{"formula": "ordered Nb0.5Ta0.5Mo", "sg": "#225", "xc": "LDA", "formation energy [eV/atom]": -0.2}
{"formula": "As4 Br1 K1 O6", "sg": "#191", "case": "on the lattice of KAs4O6Cl", "xc": "PBEsol", "hole mass (harmonic mean over directions) [m_e]": 0.996}
{"formula": "Al3 N2 P1", "sg": "#156", "xc": "HSE03", "computed band gap [eV]": 0.0}
{"formula": "cubic Na2S", "case": "-1% biaxial strain in the (001) plane", "xc": "GW (G0W0 from PBE)", "computed band gap [eV]": 4.3}
{"formula": "ordered In0.25Al0.75P", "sg": "#115", "case": "on the lattice of InGa3P4", "xc": "r2SCAN+D3(BJ)", "hole mass (harmonic mean over directions) [m_e]": 0.338}
{"formula": "YZn intermetallic", "sg": "#166", "xc": "PBEsol", "density of states within about 0.4 eV of the Fermi level [states/eV per atom]": 0.916, "shear modulus (Hill average) [GPa]": 33.64, "Young's modulus (Hill average) [GPa]": 86.33, "highest zone-centre vibration of the computed cell [cm⁻¹]": 155.2, "Poisson's ratio (Hill average)": 0.283, "longitudinal speed of sound in a polycrystal [km/s]": 4.351}
{"formula": "PtRhCu2 intermetallic", "sg": "#119", "case": "on the lattice of PtAgCu2", "xc": "LDA", "net magnetic moment [μB/atom]": 0.0}
{"formula": "rock-salt SnSe", "sg": "#225", "xc": "PET-OMAD-S (machine-learned potential)", "longitudinal speed of sound in a polycrystal [km/s]": 3.720, "transverse speed of sound in a polycrystal [km/s]": 1.895, "elastic Debye temperature [K]": 212.6, "lab value": "SnSe (Pnma): transverse speed of sound = 1250 m/s (ultrasonic pulse echo), Debye temperature = 142 K (300 K, from elastic constants, from measured mean sound velocity, ultrasonic pulse-echo); SnSe (α, Pnma): longitudinal speed of sound = 2717 m/s"}